Relaxed structures from a DFT study of the reaction HCHO* → HCO* + H* on Ir(111) precovered with 2.9 PF3 per nm²

They can include metastable forms and reference structures, such as a clean host or a free molecule. Learned potentials proposed many of the starting structures, and made any amorphous part.

A slab (F9Ir96P3), relaxed in rev-vdW-DF2 with the first 64 atoms held:
108
Lattice="10.9144 0 0 -5.4572 9.4522 0 0 0 27.5" pbc="T T F"
Ir 1.364 0.788 6
Ir 4.093 0.788 6
Ir 6.822 0.788 6
Ir 9.55 0.788 6
Ir 0 3.151 6
Ir 2.729 3.151 6
Ir 5.457 3.151 6
Ir 8.186 3.151 6
Ir -1.364 5.514 6
Ir 1.364 5.514 6
Ir 4.093 5.514 6
Ir 6.822 5.514 6
Ir -2.729 7.877 6
Ir 0 7.877 6
Ir 2.729 7.877 6
Ir 5.457 7.877 6
Ir 0 0 8.228
Ir 2.729 0 8.228
Ir 5.457 0 8.228
Ir 8.186 0 8.228
Ir -1.364 2.363 8.228
Ir 1.364 2.363 8.228
Ir 4.093 2.363 8.228
Ir 6.822 2.363 8.228
Ir -2.729 4.726 8.228
Ir 0 4.726 8.228
Ir 2.729 4.726 8.228
Ir 5.457 4.726 8.228
Ir -4.093 7.089 8.228
Ir -1.364 7.089 8.228
Ir 1.364 7.089 8.228
Ir 4.093 7.089 8.228
Ir 0 1.575 10.456
Ir 2.729 1.575 10.456
Ir 5.457 1.575 10.456
Ir 8.186 1.575 10.456
Ir -1.364 3.938 10.456
Ir 1.364 3.938 10.456
Ir 4.093 3.938 10.456
Ir 6.822 3.938 10.456
Ir -2.729 6.301 10.456
Ir 0 6.301 10.456
Ir 2.729 6.301 10.456
Ir 5.457 6.301 10.456
Ir -4.093 8.665 10.456
Ir -1.364 8.665 10.456
Ir 1.364 8.665 10.456
Ir 4.093 8.665 10.456
Ir 1.364 0.788 12.684
Ir 4.093 0.788 12.684
Ir 6.822 0.788 12.684
Ir 9.55 0.788 12.684
Ir 0 3.151 12.684
Ir 2.729 3.151 12.684
Ir 5.457 3.151 12.684
Ir 8.186 3.151 12.684
Ir -1.364 5.514 12.684
Ir 1.364 5.514 12.684
Ir 4.093 5.514 12.684
Ir 6.822 5.514 12.684
Ir -2.729 7.877 12.684
Ir 0 7.877 12.684
Ir 2.729 7.877 12.684
Ir 5.457 7.877 12.684
Ir 2.733 0.004 14.916
Ir -1.351 2.367 14.896
Ir 1.379 2.359 14.912
Ir 4.086 2.357 14.912
Ir 6.816 2.366 14.899
Ir -2.724 4.731 14.887
Ir 0.009 4.737 14.913
Ir 2.735 4.722 14.887
Ir 5.46 4.734 14.913
Ir -1.355 7.084 14.916
Ir 1.359 7.077 14.914
Ir 4.104 7.077 14.912
Ir 6.82 7.083 14.916
Ir -5.444 9.444 14.888
Ir -0.002 9.445 14.887
Ir 2.732 9.438 14.896
Ir -0.01 1.565 17.073
Ir 5.497 1.566 17.069
Ir 8.202 1.566 17.075
Ir -1.37 3.917 17.069
Ir 1.382 3.934 17.069
Ir 4.096 3.933 17.071
Ir 6.849 3.909 17.073
Ir -2.711 6.284 17.069
Ir 2.747 6.288 17.069
Ir -4.096 8.663 17.068
Ir -1.344 8.662 17.068
Ir 1.379 8.68 17.073
Ir 4.095 8.68 17.068
Ir 2.742 1.567 17.303
Ir 0.016 6.294 17.303
Ir 5.473 6.292 17.304
P 2.737 1.566 19.458
P 0.018 6.293 19.458
P 5.476 6.289 19.458
F 2.082 0.358 20.223
F 4.103 1.604 20.23
F 2.015 2.733 20.224
F -0.644 5.095 20.226
F 4.815 5.085 20.224
F 1.391 6.318 20.222
F 6.849 6.312 20.224
F -0.686 7.469 20.229
F 4.771 7.46 20.231
